compound, space group, system, functional, result
A15 Nb3Al, Pm-3n, "Au substituting for Nb, 1 in 24", r²SCAN+rVV10, energy of substitution -0.65 eV
ZrPd2Si2, "Cmc21, orthorhombic", "(010) surface, 16.8 Å thin film", DFT-PBEsol, specific surface energy 2.07 J/m^2
TiIr2In, "P4/mmm, tetragonal", "(110) surface, 6.3 Å thin film", DFT-PBEsol, specific surface energy 2.05 J/m^2
MgPtIn, "F-43m, cubic", "(110) surface, 8.9 Å thin film", r²SCAN+SOC, density of states within about 0.2 eV of the Fermi energy 0.415 states/eV per atom